calcium aluminum silicide (Ca3Al2Si2) (space group Immm) / r²SCAN / bulk elastic modulus: 53 GPa